Relaxed structures from a DFT study of Mg substituting for Ti at the coincidence interface of C54 TiSi2(001) with Si-terminated 3C-SiC(111)

They can include metastable forms and reference structures, such as a clean host or a free molecule. Learned potentials proposed many of the starting structures, and made any amorphous part.

A periodic cell (C28MgSi70Ti20), relaxed in r2SCAN with the first 23 atoms held:
119
Lattice="7.1153 4.1324 0 -7.1577 4.1324 0 -0.29 -1.2874 25.1803" pbc="T T T"
Si -1.06 2.913 21.237
Si 0.956 5.28 21.221
Si -0.024 -0.039 21.256
Si 2.013 2.316 21.264
Si -4.133 3.515 21.3
Si 4.022 4.667 21.301
Si -2.12 5.855 21.264
C 3.356 1.147 21.791
C 0.277 1.771 21.862
C -2.76 2.281 21.937
C -5.852 2.922 21.937
C 5.426 3.492 21.93
C 2.333 4.121 21.936
C -0.731 4.649 21.858
Ti -1.344 1.059 23.666
Si -1.376 4.418 23.725
Si 1.046 -0.406 23.824
Si 0.933 2.021 23.757
Si 5.71 2.688 23.832
Si -3.173 2.805 23.844
Si 2.775 3.618 23.831
Ti 0.907 5.341 23.764
Ti 3.352 1.139 23.972
Ti 0.054 4.479 0.617
Si -2.33 2.989 0.737
Ti -4.614 4.454 0.738
Ti 4.739 4.496 0.734
Si 0.115 1.74 0.773
Si 2.472 5.95 0.755
Si 0 7.218 0.795
Si 2.386 3.058 0.888
Si -2.276 5.905 0.89
Ti 0.085 0.34 2.914
Si -2.248 1.718 2.909
Si 2.472 1.704 2.915
Si -4.744 3.088 2.91
Si 0.024 3.091 2.853
Si 4.803 3.115 2.916
Ti -2.316 4.441 2.906
Ti 2.43 4.503 2.917
Si 0.094 5.85 2.863
Si -1.149 0.989 5.018
Ti -3.502 2.402 5.025
Ti 1.246 2.394 5.013
Si -5.851 3.769 5.038
Si -1.083 3.805 5.021
Si 3.647 3.78 5.033
Si -3.541 5.141 5.038
Si 1.194 5.132 5.049
Ti -1.139 6.516 5.015
Si 1.241 0.971 7.141
Ti -1.131 2.383 7.119
Si 1.279 3.771 7.149
Si 6.063 3.787 7.132
Si 3.578 5.138 7.128
Ti 3.637 2.402 7.181
Si -3.512 3.796 7.166
Si -1.189 5.129 7.164
Ti 1.214 6.518 7.214
Si 0.157 1.775 9.17
Si -2.352 3.035 9.21
Ti 4.8 4.454 9.188
Ti 0.076 4.415 9.293
Si -2.308 5.841 9.32
Si 2.484 5.788 9.319
Si 2.409 3.063 9.361
Ti -4.727 4.45 9.37
Si -0.093 7.144 9.387
Si 0.563 0.476 11.268
Si -2.52 1.668 11.291
Si 2.907 1.862 11.416
Si -0.011 3.014 11.419
Ti -2.263 4.332 11.382
Si -4.489 2.967 11.486
Si 0.137 5.596 11.492
Mg 5.258 3.197 11.65
Ti 2.387 4.403 11.636
Si 0.047 -0.011 13.705
Si 2.04 2.3 13.702
Si -1.027 2.981 13.719
Si 4.061 4.762 13.704
Si -2.119 5.719 13.717
Si -4.116 3.508 13.767
Si 0.911 5.335 13.78
C 5.411 3.484 14.224
C 0.32 1.753 14.336
C 2.334 4.125 14.258
C -2.723 2.357 14.382
C -5.816 2.936 14.408
C -3.812 5.271 14.437
C -0.707 4.689 14.46
Si 0.314 1.739 16.241
Si 5.401 3.5 16.19
Si 2.333 4.107 16.21
Si -2.745 2.335 16.259
Si -5.823 2.929 16.278
Si -0.729 4.691 16.302
Si -3.801 5.278 16.287
C -1.387 1.135 16.84
C 3.7 2.934 16.837
C 1.664 0.56 16.897
C -4.451 1.732 16.857
C 0.646 3.507 16.863
C -2.433 4.1 16.899
C -0.406 6.472 16.875
Si -1.394 1.135 18.743
Si 3.699 2.923 18.747
Si 0.635 3.497 18.748
Si 1.67 0.558 18.777
Si -4.445 1.728 18.755
Si -2.44 4.096 18.774
Si -0.412 6.473 18.755
C -0.03 -0.029 19.378
C 1.994 2.343 19.367
C -1.078 2.905 19.354
C -4.133 3.483 19.392
C 4.031 4.679 19.392
C 0.962 5.278 19.359
C -2.094 5.877 19.368

A periodic cell (C28MgSi70Ti20), relaxed in r2SCAN with the first 23 atoms held:
119
Lattice="7.1153 4.1324 0 -7.1577 4.1324 0 -0.29 -1.2874 25.1803" pbc="T T T"
Si -1.06 2.913 21.237
Si 0.956 5.28 21.221
Si -0.024 -0.039 21.256
Si 2.013 2.316 21.264
Si -4.133 3.515 21.3
Si 4.022 4.667 21.301
Si -2.12 5.855 21.264
C 3.356 1.147 21.791
C 0.277 1.771 21.862
C -2.76 2.281 21.937
C -5.852 2.922 21.937
C 5.426 3.492 21.93
C 2.333 4.121 21.936
C -0.731 4.649 21.858
Ti -1.344 1.059 23.666
Si -1.376 4.418 23.725
Si 1.046 -0.406 23.824
Si 0.933 2.021 23.757
Si 5.71 2.688 23.832
Si -3.173 2.805 23.844
Si 2.775 3.618 23.831
Ti 0.907 5.341 23.764
Ti 3.352 1.139 23.972
Ti 0.042 4.487 0.618
Si -2.342 2.998 0.736
Ti -4.625 4.468 0.742
Ti 4.727 4.509 0.73
Si 0.104 1.753 0.775
Si 2.461 5.96 0.757
Si -0.011 7.23 0.793
Si 2.372 3.072 0.889
Si -2.29 5.918 0.891
Ti 0.033 0.357 2.911
Si -2.298 1.737 2.907
Si 2.416 1.727 2.921
Si -4.801 3.108 2.908
Si -0.028 3.106 2.856
Si 4.75 3.133 2.913
Ti -2.371 4.459 2.902
Ti 2.375 4.526 2.92
Si 0.039 5.871 2.865
Si -1.204 1.022 5.009
Ti -3.555 2.439 5.018
Ti 1.187 2.433 5.027
Si -1.14 3.844 5.017
Si 3.589 3.812 5.032
Si -3.61 5.172 5.037
Ti -1.2 6.546 5.016
Si -5.908 3.807 5.051
Si 1.135 5.183 5.058
Ti -1.218 2.431 7.103
Si 5.951 3.824 7.113
Si 3.478 5.179 7.109
Si 1.143 1.013 7.152
Ti 3.536 2.44 7.19
Si -3.574 3.84 7.164
Si 1.141 3.839 7.171
Si -1.296 5.155 7.183
Ti 1.109 6.568 7.26
Si -0.005 1.748 9.195
Si -2.468 3.004 9.199
Ti 4.664 4.458 9.191
Si 2.206 3.08 9.327
Si 2.404 5.81 9.33
Si -2.399 5.929 9.321
Ti -4.802 4.461 9.377
Ti -0.061 4.477 9.381
Si -0.188 7.361 9.407
Si 3.048 1.987 11.283
Si 0.571 0.44 11.358
Si -2.51 1.482 11.369
Mg -2.151 4.335 11.439
Si 0.082 2.917 11.455
Si -4.468 2.967 11.511
Si 0.337 5.826 11.566
Ti 5.428 3.126 11.653
Ti 2.345 4.358 11.658
Si 0.098 -0.051 13.711
Si 2.076 2.284 13.661
Si -0.948 2.901 13.734
Si 4.131 4.721 13.69
Si -4.101 3.463 13.788
Si 0.956 5.295 13.804
Si -2.051 5.792 13.754
C 5.465 3.482 14.268
C 2.395 4.094 14.258
C 0.383 1.712 14.366
C -2.678 2.328 14.366
C -5.779 2.893 14.443
C -0.691 4.652 14.431
C -3.759 5.245 14.382
Si 5.435 3.486 16.209
Si 2.372 4.084 16.207
Si 0.354 1.715 16.253
Si -2.713 2.313 16.253
Si -5.79 2.902 16.296
Si -0.707 4.664 16.288
Si -3.767 5.256 16.26
C -1.357 1.12 16.848
C 3.73 2.909 16.832
C 1.702 0.54 16.897
C -4.417 1.708 16.861
C 0.676 3.493 16.856
C -2.409 4.079 16.887
C -0.38 6.445 16.875
Si -1.377 1.125 18.748
Si 3.715 2.908 18.747
Si 0.652 3.489 18.745
Si 1.692 0.547 18.778
Si -4.425 1.715 18.758
Si -2.425 4.085 18.769
Si -0.396 6.457 18.756
C -0.013 -0.04 19.374
C 2.008 2.334 19.365
C -1.063 2.898 19.351
C -4.117 3.472 19.392
C 4.047 4.666 19.392
C 0.978 5.268 19.359
C -2.08 5.865 19.366

A periodic cell (C28MgSi70Ti20), relaxed in r2SCAN with the first 23 atoms held:
119
Lattice="7.1153 4.1324 0 -7.1577 4.1324 0 -0.29 -1.2874 25.1803" pbc="T T T"
Si -1.06 2.913 21.237
Si 0.956 5.28 21.221
Si -0.024 -0.039 21.256
Si 2.013 2.316 21.264
Si -4.133 3.515 21.3
Si 4.022 4.667 21.301
Si -2.12 5.855 21.264
C 3.356 1.147 21.791
C 0.277 1.771 21.862
C -2.76 2.281 21.937
C -5.852 2.922 21.937
C 5.426 3.492 21.93
C 2.333 4.121 21.936
C -0.731 4.649 21.858
Ti -1.344 1.059 23.666
Si -1.376 4.418 23.725
Si 1.046 -0.406 23.824
Si 0.933 2.021 23.757
Si 5.71 2.688 23.832
Si -3.173 2.805 23.844
Si 2.775 3.618 23.831
Ti 0.907 5.341 23.764
Ti 3.352 1.139 23.972
Ti 0.071 4.506 0.615
Si -2.315 3.012 0.736
Ti -4.599 4.477 0.734
Ti 4.752 4.52 0.73
Si 2.487 5.975 0.748
Si 0.127 1.765 0.767
Si 0.013 7.245 0.793
Si 2.399 3.082 0.885
Si -2.263 5.93 0.885
Si 0.043 3.124 2.847
Ti 0.104 0.375 2.906
Si -2.229 1.75 2.901
Si 2.495 1.736 2.907
Si -4.724 3.118 2.903
Si 4.827 3.146 2.912
Ti -2.296 4.472 2.897
Ti 2.448 4.537 2.906
Si 0.11 5.886 2.858
Si -1.112 1.054 5.009
Ti -3.467 2.465 5.017
Ti 1.278 2.451 5.001
Si -5.816 3.829 5.025
Si 3.672 3.833 5.018
Si -1.051 3.871 5.013
Si -3.512 5.193 5.028
Si 1.231 5.194 5.038
Ti -1.108 6.574 5.019
Si 1.276 1.038 7.121
Ti -1.101 2.461 7.106
Si 1.32 3.843 7.13
Si 6.084 3.86 7.13
Si 3.625 5.192 7.102
Ti 3.686 2.458 7.164
Si -3.476 3.86 7.165
Si -1.171 5.188 7.17
Ti 1.237 6.588 7.201
Si 0.198 1.894 9.128
Si -2.285 3.119 9.227
Ti 4.852 4.534 9.201
Si 2.561 5.873 9.243
Si 2.44 3.103 9.283
Ti 0.126 4.526 9.289
Ti -4.699 4.529 9.378
Si -2.281 5.976 9.392
Si -0.097 7.209 9.383
Si 0.422 0.565 11.138
Si -2.447 1.717 11.32
Si 3.012 1.959 11.418
Si -0.059 3.06 11.373
Ti -2.237 4.402 11.388
Si -4.456 3.09 11.477
Mg 2.405 4.465 11.553
Si 0.124 5.716 11.56
Ti 5.365 3.324 11.781
Si 0.018 -0.057 13.716
Si 2.046 2.272 13.685
Si -1.044 2.948 13.724
Si 4.069 4.717 13.73
Si -2.114 5.728 13.744
Si -4.139 3.482 13.781
Si 0.902 5.297 13.797
C 0.314 1.719 14.318
C 5.4 3.454 14.262
C 2.333 4.091 14.285
C -2.738 2.326 14.385
C -5.83 2.906 14.422
C -3.809 5.24 14.434
C -0.726 4.659 14.468
Si 0.308 1.715 16.233
Si 5.391 3.477 16.21
Si 2.328 4.08 16.22
Si -2.756 2.312 16.265
Si -5.83 2.906 16.286
Si -0.74 4.664 16.309
Si -3.801 5.255 16.288
C -1.394 1.115 16.842
C 1.659 0.541 16.895
C -4.458 1.71 16.867
C 3.695 2.909 16.85
C 0.637 3.483 16.866
C -2.441 4.076 16.907
C -0.414 6.448 16.881
Si -1.398 1.123 18.745
Si 0.63 3.482 18.749
Si 1.667 0.547 18.776
Si -4.449 1.716 18.759
Si 3.696 2.909 18.753
Si -2.445 4.082 18.778
Si -0.416 6.458 18.759
C -0.033 -0.04 19.378
C 1.99 2.332 19.37
C -1.082 2.894 19.358
C -4.138 3.473 19.395
C 4.029 4.668 19.395
C 0.959 5.266 19.361
C -2.096 5.865 19.372

A periodic cell (C28MgSi70Ti20), relaxed in r2SCAN with the first 23 atoms held:
119
Lattice="7.1153 4.1324 0 -7.1577 4.1324 0 -0.29 -1.2874 25.1803" pbc="T T T"
Si -1.06 2.913 21.237
Si 0.956 5.28 21.221
Si -0.024 -0.039 21.256
Si 2.013 2.316 21.264
Si -4.133 3.515 21.3
Si 4.022 4.667 21.301
Si -2.12 5.855 21.264
C 3.356 1.147 21.791
C 0.277 1.771 21.862
C -2.76 2.281 21.937
C -5.852 2.922 21.937
C 5.426 3.492 21.93
C 2.333 4.121 21.936
C -0.731 4.649 21.858
Ti -1.344 1.059 23.666
Si -1.376 4.418 23.725
Si 1.046 -0.406 23.824
Si 0.933 2.021 23.757
Si 5.71 2.688 23.832
Si -3.173 2.805 23.844
Si 2.775 3.618 23.831
Ti 0.907 5.341 23.764
Ti 3.352 1.139 23.972
Ti 0.06 4.491 0.616
Si -2.327 3.005 0.739
Ti -4.613 4.468 0.74
Ti 4.743 4.511 0.734
Si 0.119 1.753 0.775
Si 2.479 5.965 0.752
Si 0.001 7.231 0.793
Si 2.39 3.071 0.889
Si -2.274 5.914 0.891
Ti 0.08 0.357 2.913
Si -2.254 1.745 2.905
Si 2.463 1.723 2.918
Si -4.751 3.099 2.909
Si 0.023 3.108 2.86
Si 4.802 3.131 2.912
Ti -2.317 4.457 2.915
Ti 2.423 4.525 2.913
Si 0.095 5.869 2.859
Si -1.157 1.028 5.014
Ti -3.495 2.443 5.037
Ti 1.254 2.428 5.035
Si -5.855 3.801 5.036
Si -1.081 3.829 5.032
Si 3.657 3.822 5.026
Si -3.54 5.183 5.04
Ti -1.141 6.543 5.015
Si 1.2 5.169 5.053
Ti -1.114 2.412 7.143
Si 6.085 3.834 7.08
Si 3.496 5.17 7.1
Si 1.243 0.992 7.152
Ti 3.631 2.449 7.186
Si -3.528 3.849 7.176
Si 1.282 3.817 7.166
Si -1.2 5.171 7.175
Ti 1.182 6.564 7.248
Si 0.243 1.872 9.166
Si -2.354 3.124 9.207
Mg 4.778 4.464 9.239
Ti 0.065 4.457 9.297
Si 2.345 3.043 9.376
Ti -4.715 4.488 9.423
Si -2.279 5.856 9.37
Si 2.372 5.884 9.365
Si -0.051 7.137 9.497
Si 0.487 0.558 11.225
Si 3.139 1.99 11.424
Si 0.093 3.079 11.428
Ti -2.23 4.3 11.373
Si -2.429 1.643 11.457
Si -4.44 2.977 11.518
Si 0.114 5.636 11.541
Ti 2.39 4.435 11.63
Ti 5.448 3.332 11.774
Si 0.046 -0.046 13.71
Si 2.057 2.305 13.663
Si -1.036 2.95 13.705
Si 4.086 4.737 13.717
Si -2.107 5.741 13.723
Si -4.12 3.489 13.787
Si 0.936 5.312 13.795
C 5.419 3.465 14.25
C 0.334 1.735 14.308
C 2.356 4.11 14.272
C -2.723 2.338 14.399
C -5.814 2.915 14.426
C -0.708 4.671 14.441
C -3.801 5.261 14.418
Si 0.323 1.726 16.225
Si 5.408 3.485 16.2
Si 2.345 4.096 16.215
Si -2.743 2.321 16.269
Si -5.817 2.914 16.286
Si -0.727 4.676 16.292
Si -3.792 5.269 16.278
C -1.379 1.123 16.838
C 3.708 2.922 16.842
C 1.671 0.551 16.89
C -4.447 1.72 16.868
C 0.651 3.496 16.853
C -2.429 4.089 16.897
C -0.402 6.456 16.876
Si -1.389 1.128 18.742
Si 0.637 3.49 18.743
Si 1.674 0.553 18.773
Si -4.442 1.721 18.76
Si 3.702 2.916 18.75
Si -2.437 4.09 18.772
Si -0.409 6.463 18.756
C -0.025 -0.035 19.376
C 1.996 2.338 19.366
C -1.075 2.9 19.352
C -4.131 3.479 19.392
C 4.036 4.673 19.393
C 0.964 5.271 19.36
C -2.091 5.871 19.369

A periodic cell (C28MgSi70Ti20), relaxed in r2SCAN with the first 23 atoms held:
119
Lattice="7.1153 4.1324 0 -7.1577 4.1324 0 -0.29 -1.2874 25.1803" pbc="T T T"
Si -1.06 2.913 21.237
Si 0.956 5.28 21.221
Si -0.024 -0.039 21.256
Si 2.013 2.316 21.264
Si -4.133 3.515 21.3
Si 4.022 4.667 21.301
Si -2.12 5.855 21.264
C 3.356 1.147 21.791
C 0.277 1.771 21.862
C -2.76 2.281 21.937
C -5.852 2.922 21.937
C 5.426 3.492 21.93
C 2.333 4.121 21.936
C -0.731 4.649 21.858
Ti -1.344 1.059 23.666
Si -1.376 4.418 23.725
Si 1.046 -0.406 23.824
Si 0.933 2.021 23.757
Si 5.71 2.688 23.832
Si -3.173 2.805 23.844
Si 2.775 3.618 23.831
Ti 0.907 5.341 23.764
Ti 3.352 1.139 23.972
Ti 0.045 4.489 0.612
Si -2.338 2.997 0.733
Ti -4.62 4.466 0.737
Ti 4.728 4.511 0.725
Si 0.104 1.748 0.77
Si 2.463 5.961 0.753
Si -0.007 7.235 0.789
Si 2.375 3.07 0.882
Si -2.282 5.923 0.883
Si -0.015 3.107 2.838
Ti 0.046 0.357 2.914
Si -2.294 1.738 2.905
Si 2.434 1.725 2.909
Si -4.781 3.106 2.909
Si 4.752 3.135 2.903
Ti -2.361 4.462 2.888
Ti 2.388 4.523 2.907
Si 0.052 5.87 2.85
Si -1.192 1.029 5.008
Ti -3.541 2.44 5.035
Ti 1.196 2.417 5.002
Si -1.126 3.845 4.992
Si 3.592 3.812 5.03
Si -3.586 5.172 5.032
Si 1.144 5.169 5.037
Ti -1.182 6.56 4.993
Si -5.891 3.797 5.051
Si 1.171 1.007 7.149
Ti -1.2 2.433 7.091
Si 1.236 3.812 7.1
Si 5.971 3.831 7.115
Si -1.327 5.167 7.08
Si 3.492 5.175 7.133
Ti 3.563 2.445 7.204
Si -3.558 3.841 7.186
Ti 1.123 6.548 7.244
Si 0.042 1.699 9.202
Si -2.472 3.007 9.226
Mg -0.059 4.515 9.235
Ti 4.71 4.495 9.196
Si 2.462 5.864 9.335
Si 2.338 3.032 9.408
Ti -4.764 4.477 9.393
Si -2.426 5.999 9.41
Si -0.157 7.44 9.427
Si 0.687 0.428 11.387
Si -2.416 1.641 11.353
Si 3.068 1.924 11.431
Si 0.079 3.043 11.407
Ti -2.162 4.346 11.37
Si -4.419 2.999 11.524
Si 0.198 5.648 11.573
Ti 5.445 3.257 11.714
Ti 2.414 4.414 11.651
Si 0.09 -0.063 13.732
Si 2.073 2.276 13.682
Si -1.004 2.931 13.725
Si 4.116 4.726 13.702
Si -2.075 5.741 13.733
Si -4.086 3.482 13.795
Si 0.964 5.315 13.818
C 5.451 3.462 14.246
C 0.356 1.721 14.336
C 2.381 4.095 14.262
C -2.695 2.322 14.396
C -0.684 4.66 14.448
C -3.77 5.251 14.427
C -5.773 2.907 14.456
Si 0.342 1.719 16.242
Si 5.427 3.482 16.203
Si 2.364 4.087 16.214
Si -2.722 2.311 16.268
Si -5.792 2.907 16.304
Si -0.709 4.668 16.298
Si -3.772 5.261 16.285
C -1.362 1.116 16.846
C 3.726 2.916 16.843
C 1.691 0.546 16.903
C -4.425 1.709 16.873
C 0.67 3.491 16.859
C -2.412 4.08 16.9
C -0.385 6.45 16.88
Si -1.379 1.124 18.747
Si 0.649 3.487 18.747
Si 1.686 0.55 18.78
Si -4.43 1.715 18.764
Si 3.713 2.913 18.752
Si -2.427 4.085 18.775
Si -0.4 6.46 18.758
C -0.016 -0.039 19.378
C 2.006 2.336 19.369
C -1.066 2.896 19.354
C -4.121 3.474 19.395
C 4.045 4.669 19.397
C 0.973 5.268 19.362
C -2.083 5.867 19.37

A periodic cell (C28MgSi70Ti20), relaxed in r2SCAN with the first 23 atoms held:
119
Lattice="7.1153 4.1324 0 -7.1577 4.1324 0 -0.29 -1.2874 25.1803" pbc="T T T"
Si -1.06 2.913 21.237
Si 0.956 5.28 21.221
Si -0.024 -0.039 21.256
Si 2.013 2.316 21.264
Si -4.133 3.515 21.3
Si 4.022 4.667 21.301
Si -2.12 5.855 21.264
C 3.356 1.147 21.791
C 0.277 1.771 21.862
C -2.76 2.281 21.937
C -5.852 2.922 21.937
C 5.426 3.492 21.93
C 2.333 4.121 21.936
C -0.731 4.649 21.858
Ti -1.344 1.059 23.666
Si -1.376 4.418 23.725
Si 1.046 -0.406 23.824
Si 0.933 2.021 23.757
Si 5.71 2.688 23.832
Si -3.173 2.805 23.844
Si 2.775 3.618 23.831
Ti 0.907 5.341 23.764
Ti 3.352 1.139 23.972
Ti 0.064 4.491 0.616
Si -2.321 2.996 0.736
Ti -4.604 4.463 0.737
Ti 4.75 4.506 0.735
Si 0.125 1.752 0.768
Si 2.484 5.959 0.753
Si 0.01 7.228 0.795
Si 2.397 3.071 0.891
Si -2.267 5.918 0.888
Si 0.046 3.102 2.85
Ti 0.113 0.354 2.908
Si -2.214 1.736 2.904
Si 2.5 1.717 2.912
Si -4.714 3.097 2.91
Si 4.837 3.126 2.92
Ti -2.286 4.453 2.896
Ti 2.457 4.518 2.924
Si 0.119 5.865 2.866
Si -1.103 1.005 5.014
Ti -3.459 2.422 5.029
Ti 1.28 2.421 5.011
Si -5.803 3.799 5.035
Si -1.05 3.845 5.014
Si 3.679 3.79 5.039
Si -3.514 5.152 5.032
Ti -1.105 6.54 5.036
Si 1.231 5.172 5.062
Si 1.276 1.005 7.109
Ti -1.091 2.422 7.098
Si -3.424 3.817 7.143
Si 1.323 3.812 7.141
Si 3.668 5.149 7.128
Ti 3.688 2.421 7.189
Si 6.116 3.814 7.159
Si -1.176 5.152 7.197
Ti 1.272 6.552 7.245
Si 0.148 1.874 9.162
Ti 4.872 4.458 9.244
Si -2.204 2.987 9.26
Ti 0.134 4.466 9.293
Si 2.546 5.671 9.293
Si 2.417 3.117 9.352
Mg -4.674 4.428 9.408
Si -2.226 5.935 9.421
Si -0.115 7.105 9.434
Si 0.316 0.534 11.179
Si -2.469 1.611 11.392
Si -0.01 3.107 11.439
Ti -2.346 4.299 11.411
Si 3.088 2.027 11.478
Si -4.484 2.89 11.543
Si 0.015 5.636 11.524
Ti 2.321 4.413 11.632
Ti 5.356 3.308 11.822
Si -0.006 -0.041 13.707
Si 2.024 2.319 13.679
Si -1.065 2.97 13.709
Si 4.051 4.746 13.71
Si -2.132 5.749 13.749
Si -4.138 3.49 13.796
Si 0.901 5.323 13.786
C 0.3 1.742 14.302
C 5.377 3.471 14.267
C 2.321 4.124 14.279
C -2.744 2.341 14.401
C -5.844 2.929 14.412
C -3.829 5.262 14.423
C -0.733 4.682 14.456
Si 0.302 1.732 16.224
Si 5.383 3.493 16.204
Si 2.323 4.105 16.216
Si -2.758 2.325 16.27
Si -5.837 2.923 16.281
Si -0.744 4.683 16.3
Si -3.811 5.273 16.282
C -1.396 1.128 16.843
C 3.686 2.927 16.844
C 1.652 0.557 16.89
C -4.465 1.728 16.866
C 0.633 3.5 16.857
C -2.446 4.094 16.9
C -0.42 6.465 16.877
Si -1.399 1.132 18.744
Si 0.627 3.492 18.745
Si 1.663 0.556 18.773
Si -4.453 1.726 18.759
Si 3.691 2.919 18.751
Si -2.447 4.093 18.774
Si -0.419 6.468 18.756
C -0.034 -0.032 19.378
C 1.987 2.34 19.368
C -1.084 2.902 19.354
C -4.14 3.482 19.392
C 4.026 4.676 19.393
C 0.955 5.273 19.36
C -2.099 5.874 19.369

A slab (C28MgSi70Ti20, net moment 1 μB), relaxed in r2SCAN with the first 23 atoms held:
119
Lattice="7.1153 4.1324 0 -7.1577 4.1324 0 0 0 36.32" pbc="T T F"
Si 2.013 2.316 14.02
Si -1.06 2.913 13.993
Si 0.956 5.28 13.977
Si -2.12 5.855 14.02
Si -0.066 8.226 14.012
Si -4.133 3.515 14.056
Si 4.022 4.667 14.057
C -3.802 5.279 14.547
C 0.277 1.771 14.618
C -0.731 4.649 14.614
C -2.76 2.281 14.693
C 5.426 3.492 14.686
C 2.333 4.121 14.692
C 1.263 7.054 14.693
Ti -1.344 1.059 16.422
Si 0.933 2.021 16.514
Si -1.376 4.418 16.481
Ti 0.907 5.341 16.52
Si -3.173 2.805 16.6
Si 2.775 3.618 16.587
Si -6.112 3.726 16.58
Si -1.448 6.82 16.588
Ti -3.806 5.271 16.728
Mg 1.3 7.041 4.485
Si -4.16 3.506 6.394
Si 0.998 5.308 6.395
Si -0.043 8.181 6.394
Si 2.023 2.33 6.502
Si 4.033 4.662 6.503
Si -2.104 5.869 6.503
Si -1.054 2.909 6.835
C 0.306 1.726 7.07
C -2.754 2.322 7.069
C 5.402 3.497 7.094
C 2.332 4.098 7.097
C -0.724 4.679 7.068
C -3.792 5.269 7.096
C 1.303 7.042 7.177
Si 0.311 1.718 9.013
Si -2.766 2.32 9.011
Si 5.393 3.496 8.983
Si 2.335 4.091 8.987
Si -0.727 4.691 9.01
Si -3.793 5.275 8.986
Si 1.302 7.042 8.997
C -1.395 1.133 9.614
C 3.696 2.912 9.616
C 0.631 3.503 9.611
C -2.433 4.094 9.616
C -5.484 4.684 9.628
C 2.667 5.854 9.626
C -0.4 6.453 9.619
Si -1.397 1.133 11.507
Si 3.695 2.909 11.507
Si 0.627 3.496 11.501
Si -2.44 4.095 11.512
Si -5.484 4.688 11.518
Si 2.675 5.857 11.514
Si -0.408 6.458 11.502
C 1.987 2.338 12.124
C -1.083 2.905 12.111
C -4.131 3.483 12.143
C 0.965 5.273 12.117
C -2.091 5.869 12.124
C -0.069 8.228 12.125
C 4.031 4.671 12.155
Ti -0.231 3.201 18.56
Si -0.166 0.464 18.717
Si -2.614 1.709 18.678
Ti -4.9 3.178 18.685
Ti 4.453 3.22 18.677
Si 2.186 4.675 18.695
Si -0.289 5.941 18.739
Si 2.099 1.778 18.831
Si -2.563 4.636 18.832
Si -0.261 1.81 20.804
Ti -2.598 3.164 20.841
Si -0.195 4.581 20.81
Ti 2.15 3.233 20.86
Si -4.977 4.563 20.864
Si 4.584 4.585 20.859
Si 2.087 5.947 20.863
Si -2.643 5.974 20.866
Ti -0.248 7.331 20.863
Ti 0.966 1.134 22.974
Si -1.364 2.536 22.97
Si 3.37 2.528 22.985
Si -3.816 3.873 22.967
Si 0.91 3.868 22.993
Si 5.679 3.864 22.982
Ti -1.42 5.263 22.967
Ti 3.33 5.256 22.982
Si 0.986 6.663 22.994
Ti -1.407 1.123 25.094
Si -3.773 2.542 25.085
Si 1.016 2.536 25.111
Si -6.223 3.871 25.123
Si -1.453 3.855 25.097
Ti -3.791 5.262 25.097
Ti 0.978 5.263 25.145
Si -1.391 6.651 25.144
Si 3.333 3.876 25.152
Si -0.161 0.613 27.238
Si -2.533 2.029 27.17
Si -0.335 5.745 27.233
Si 2.111 1.78 27.257
Ti 4.529 3.128 27.323
Ti -5.011 3.181 27.288
Ti -0.21 3.167 27.325
Si -2.61 4.492 27.252
Si 2.12 4.484 27.271
Si 0.065 7.255 28.972
Si 3.333 5.583 29.097
Si -4.062 4.772 29.169
Si -1.283 1.963 29.4
Ti 2.584 3.154 29.393
Ti -1.628 5.45 29.455
Si 5.07 3.861 29.936
Si 0.156 3.76 29.965
